r2SCAN predicts that Mg2Ag6Sb [P4_2/mnm] (element: Sb) has a range of the isomer shifts of ¹²¹Sb's sites of 0.00 mm/s and a quadrupole coupling of ¹²¹Sb of 8.36 mm/s.